A neutral Si monovacancy (site 1 of 2) in cubic Fe2AlSi [Pm-3m] (32-atom supercell, elemental reference states) was studied in r²SCAN, where its formation energy equals 1.6 eV.

Within PET-OMat-S (machine-learned potential), a neutral Mg vacancy (next to 6 Ga, 2 In and 4 Mg) in Mg6InGa5 [C2/m] (24-atom cell, from the pure elements) is found to have a formation energy of 0.4 eV.

Within GGA-PBEsol, a neutral Gd monovacancy in orthorhombic GdAlO3 [Imma] (40-atom supercell, elemental reference states) is found to have a formation energy of 12.4 eV.

Within SOGGA, a neutral Nb monovacancy (site 2 of 4) in cubic Nb15In [Pm-3m] (Nb-rich limit, 32-atom supercell) (remark: doubtful: it includes the strain energy of another functional's geometry) is found to have a formation energy of 3.1 eV.

Within SCAN+rVV10, a neutral Sb monovacancy in tetragonal Na3SbS4 [P-42_1c] (32-atom supercell, elemental reference states) (remark: doubtful: it includes the strain energy of another functional's geometry) is found to have a formation energy of 6.0 eV.

A neutral Hf monovacancy in orthorhombic HfTiSi2O8 [C222] (48-atom supercell, elemental reference states) was studied in r²SCAN, where its formation energy equals 15.6 eV.

A neutral Sb monovacancy (site 4 of 7) in monoclinic InGa5AlSb7 [Cm] (28-atom supercell, elemental reference states) was studied in r²SCAN, where its formation energy equals 2.6 eV.

Within GGA-PBEsol, a neutral Ba monovacancy (site 2 of 2) in monoclinic Ba2SrPbSe4 [P2/m] (32-atom supercell, elemental reference states) (remark: doubtful) is found to have a formation energy of 6.6 eV.

A neutral native Zn interstitial in monoclinic Y6ZnSe5 [C2/m] (36-atom supercell, elemental reference states) was studied in PET-OMat-S (machine-learned potential), where its formation energy equals 2.6 eV.

Within HSE, a neutral Ca-on-Pt antisite (next to 6 Ca and 3 Ge) in trigonal CaPtGe [P31m] (27-atom supercell, elemental reference states) (remark: doubtful: it includes the strain energy of another functional's geometry) is found to have a formation energy of 3.4 eV.

A neutral C monovacancy (site 1 of 2) in hexagonal Hf4AlC3 [P6_3/mmc] (48-atom supercell, elemental reference states) was studied in r²SCAN, where its formation energy equals 2.3 eV.

Within vdW-DF-cx, a neutral B monovacancy in monoclinic Na3BS3 [C2/c] (28-atom supercell, elemental reference states) (remark: doubtful: it includes the strain energy of another functional's geometry) is found to have a formation energy of 2.8 eV.

Within GGA-PBEsol, a neutral Au monovacancy in monoclinic ScAu4 [C2/m] (Sc-rich limit, 30-atom supercell) is found to have a formation energy of 0.5 eV.

A neutral B interstitial defect in tetragonal BaNi2Ga2 [I4/mmm] (25-atom supercell, elemental reference states) was studied in HSE (remark: doubtful: it includes the strain energy of another functional's geometry), where its formation energy equals 0.1 eV.

A neutral Se-on-S antisite (site 1 of 5) in trigonal Mo3S5Se [P3m1] (36-atom supercell, elemental reference states) was studied in r²SCAN+rVV10, where its formation energy equals 0.5 eV.

A neutral S-on-Se antisite (site 1 of 3) in Ge2SSe [P3m1] (48-atom cell, from the pure elements) was studied in GGA-PBEsol, where its formation energy equals -0.1 eV.